crystal  space group  case  theory  remark  result
tetragonal Cd2Ag2La  I4/mmm, tetragonal  at the lattice parameters of LaAg2Sn2  r2SCAN meta-GGA  -  mean density of states in a window of roughly ±0.2 eV centred on E_F 0.701 states/eV per atom
tetragonal Co8Cr  I4/mmm, tetragonal  uniaxially strained by +1.6% along [100]  r2SCAN meta-GGA  doubtful  mean density of states in a window of roughly ±0.2 eV centred on E_F 0.797 states/eV per atom; spin polarisation of the electronic states near the Fermi level -41.44 %; highest spin moment of any atom 1.752 μ_B
B19 PdTi  -  uniaxially strained by -3.6% along [100]  vdW-DF-cx  -  mean density of states in a window of roughly ±0.2 eV centred on E_F 1.205 states/eV per atom; Fermi-surface average of v_F 2.783 10⁵ m/s
orthorhombic Ti4C3O  Cmmm, orthorhombic  -  DFT (PBEsol)  -  mean density of states in a window of roughly ±0.2 eV centred on E_F 0.315 states/eV per atom